Task: estimate the DFT-HSE06 result for RbGe$_{2}$VCl$_{8}$ (P$\bar{1}$, No. 2).
Answer: magnitude of the largest V magnetic moment within atomic spheres 1.73 Bohr magnetons

Q: What does r2SCAN with spin–orbit coupling give for GaOBr (Pca21)?
A: The valence-band spin splitting is 0.00 meV, the valence-band spin-splitting strength α$_{v}$ is 0.09 eV Å, the conduction band spin-splitting energy is 0.00 meV and the spin-splitting parameter α of the conduction band is 0.06 eV Å.